[RPBE] A15 Mo₃Si(100) in Pm3̄n, No. 223: energy of hydrogen adsorption with the revised Perdew–Burke–Ernzerhof (RPBE) functional = -0.73 eV, ΔE_OH* (RPBE) = -1.018 eV, difference in adsorption energy (H minus OH) calculated with the RPBE functional = 0.29 eV
[RPBE] Mn₅B₆(131) in Cmmm, No. 65: energy of hydrogen adsorption with the revised Perdew–Burke–Ernzerhof (RPBE) functional = -0.52 eV, ΔE_OH* (RPBE) = -0.60 eV, difference in adsorption energy (H minus OH) calculated with the RPBE functional = 0.08 eV
[RPBE] hexagonal W₂N₃(0001): energy of hydrogen adsorption with the revised Perdew–Burke–Ernzerhof (RPBE) functional = -1.56 eV, energy of chlorine adsorption with the revised Perdew–Burke–Ernzerhof (RPBE) functional = 0.52 eV, DFT-RPBE ΔΔE_ads(H − Cl) = -2.08 eV
[RPBE] PtSi₂(110) in Pnnm, No. 58, slab: large: energy of hydrogen adsorption with the revised Perdew–Burke–Ernzerhof (RPBE) functional = -0.092 eV